Simulation summary

crystal	case	method	remark	activation energy of the defect's diffusivity (charge +1, 100 to 400 °C) [eV]	log10 of the diffusivity's Arrhenius prefactor in cm²/s (charge +1, 100 to 400 °C)
H_i in a-Sn-Zn-O (Sn:Zn = 1:2)	154-atom model no. 5	r2SCAN + transition-state theory	a learned potential made the glass; the activation energy is too high, to judge by measurements on In-Ga-Zn oxides	0.97	-1.7
H at an interstitial site in amorphous In-Sn-Zn oxide (In:Sn:Zn = 4:1:1 at. ratio)	150-atom model no. 1	HSE06 + transition-state theory with r2SCAN prefactors	a learned potential made the glass; the activation energy is too high, to judge by measurements on In-Ga-Zn oxides	1.10	-1.2
interstitial H in amorphous In-Ga-Zn oxide (In:Ga:Zn = 1:4:1)	174-atom sample no. 5	r2SCAN + transition-state theory	a learned potential made the glass; the activation energy is too high, to judge by measurements	1.36	-1.0
H_i in a-In-Si-O (In:Si = 14:1)	152-atom model no. 2	r2SCAN + transition-state theory	a learned potential made the glass; the activation energy is too high, to judge by measurements on In-Ga-Zn oxides	1.12	-2.0
H_i in a-In-Hf-O (In:Hf = 5:1)	155-atom model no. 1	HISS + transition-state theory with r2SCAN prefactors	a learned potential made the glass; the activation energy is too high, to judge by measurements on In-Ga-Zn oxides	1.40	-1.0